We ran DFT (PBEsol) on SrPtSn2 (space group Cmcm) and found that its density of states within about 0.2 eV of the Fermi level is 0.441 states/eV per atom.

We ran HSEsol on Au5PtCoFe (space group No. 25) and found that its density of states within about 0.2 eV of the Fermi level is 0.305 states/eV per atom, its spin polarisation near the Fermi level is -26.85 % and its largest spin moment on one atom is 3.458 μB.

We ran r2SCAN meta-GGA on Ti2S3 (space group R-3c) and found that its density of states within about 0.2 eV of the Fermi level is 0.623 states/eV per atom.

We ran HSE06 hybrid DFT on Ta8Sn (space group I4/mmm) and found that its density of states within about 0.2 eV of the Fermi level is 0.788 states/eV per atom.

We ran r2SCAN meta-GGA on Zn3Pt2Ce (space group No. 191) and found that its density of states within about 0.2 eV of the Fermi level is 1.263 states/eV per atom, its spin polarisation near the Fermi level is 61.73 % and its largest spin moment on one atom is 0.646 μB.

We ran r2SCAN+rVV10 on Sn2VS4Se2 (space group No. 12) (with the lattice vectors of TaSn2S4Se2) and found that its density of states within about 0.2 eV of the Fermi level is 0.442 states/eV per atom, its spin polarisation near the Fermi level is 64.02 % and its largest spin moment on one atom is 1.490 μB.

When Ga2B2N3As (space group No. 156) (under an applied pressure of 2 GPa) is calculated with r2SCAN+rVV10, the density of states within about 0.2 eV of the Fermi level is 0.221 states/eV per atom.

We ran LDA (VWN) on CoTi2 (space group No. 140) and found that its density of states within about 0.2 eV of the Fermi level is 1.312 states/eV per atom.

When GaCuPdBa (space group No. 160) is calculated with WC, the density of states within about 0.2 eV of the Fermi level is 0.642 states/eV per atom.

We ran rev-vdW-DF2 on PtTiSe2Te2 (space group No. 156) (+3% [1-100] uniaxial strain, lateral dimensions fixed) and found that its density of states within about 0.2 eV of the Fermi level is 0.505 states/eV per atom, its energy relative to the unstrained cell is 6.970 meV/atom and its uniaxial stress, positive in tension is 3.020 GPa.

When Ni2PtRh2Fe3 (space group No. 8) is calculated with r2SCAN meta-GGA, the density of states within about 0.2 eV of the Fermi level is 0.794 states/eV per atom, the spin polarisation near the Fermi level is -58.11 % and the largest spin moment on one atom is 3.232 μB.

We ran AM05+SOC on MnPtAl (space group P63/mmc) and found that its density of states within about 0.2 eV of the Fermi level is 0.658 states/eV per atom, its largest spin moment on one atom is 3.457 μB and its largest orbital moment on one atom, in size is 0.039 μB.

When FeCe2Ge4 (space group No. 38) (uniaxial strain ∥ [100]: -2%) is calculated with r2SCAN meta-GGA, the density of states within about 0.2 eV of the Fermi level is 1.067 states/eV per atom, the spin polarisation near the Fermi level is 32.99 % and the largest spin moment on one atom is 1.756 μB.

When Cu3Ni2Pt (space group No. 38) is calculated with TM, the density of states within about 0.2 eV of the Fermi level is 0.717 states/eV per atom.

We ran DFT (PBEsol) on PbAgSr (space group No. 189) and found that its density of states within about 0.2 eV of the Fermi level is 0.434 states/eV per atom, its shear modulus (Hill average) is 22.57 GPa, its Young's modulus (Hill average) is 57.73 GPa, its elastic constant C11 is 73.64 GPa, its elastic constant C12 is 27.86 GPa and its elastic constant C13 is 31.80 GPa.

When SnGe2STe2 (space group P-3m1) (at 3 GPa) is calculated with MS2, the density of states within about 0.2 eV of the Fermi level is 0.067 states/eV per atom.